First-principles data

| crystal | symmetry | functional | remark | bulk modulus K [GPa] |
|---|---|---|---|---|
| LiAgAl2Te4 | I-42m, no. 121 | PET-OMat-S (machine-learned potential) | - | 35 |
| Y2Ir3Ga | R-3m, no. 166 | DFT (PBEsol) | - | 180 |
| ordered CuGaSeTe0.5S0.5 | C2, no. 5 | PET-MAD-S 1.6 (machine-learned potential) | - | 63 |
| RuPt2CuAl2 | P-4m2, no. 115 | DFT (PBEsol) | - | 166 |
| ScCo2In | Fm-3m | SevenNet-l3i5 (machine-learned potential) | - | 136 |
| ScPtNiGa | P-6m2, no. 187 | PET-OMat-S (machine-learned potential) | - | 127 |
| LiSr2AgAs2 | P-6m2 | BEEF-vdW | - | 42 |
| ZnBeSi2As4 | I-4, no. 82 | PET-MAD-S 1.6 (machine-learned potential) | - | 74 |
| YAuCuSi2 | I-4m2, no. 119 | DFT (PBEsol) | - | 130 |
| MgNbSb | P4/nmm, no. 129 | PET-OMAD-S (machine-learned potential) | doubtful: the cell is unstable against strain in DFT | 81 |
| CaPbTi2O6 | Pmm2, no. 25 | PET-OMat-S (machine-learned potential) | - | 68 |
| ordered Cs2AuSb0.5As0.5 | Amm2, no. 38 | DFT (PBEsol) | - | 16 |